At the r2SCAN+rVV10 level, HgGeS (P3m1) shows a median of the optical transition energies of 3.288 eV. According to r2SCAN, monoclinic NiN$_4$H$_6$O$_4$ (C2/m, monoclinic) (at 4 GPa) has a median of the optical transition energies of 5.933 eV. According to SCAN, monoclinic BaCaAl$_4$O$_8$ (Pm, monoclinic) has a median of the optical transition energies of 12.38 eV. At the PBEsol level, monoclinic Ga$_7$P$_2$As$_3$Sb$_2$ (Cm, monoclinic) (at 0.5 GPa) shows a median of the optical transition energies of 3.559 eV.